1. TeSe2 [C2], under uniaxial strain of -3% in the [010] direction: rVV10 (remark: doubtful: it relaxed to a cell whose proportions differ from the given one's by over 8%) frequency of the lowest Γ-point optical mode (negative values denote imaginary frequencies) 91.39 cm⁻¹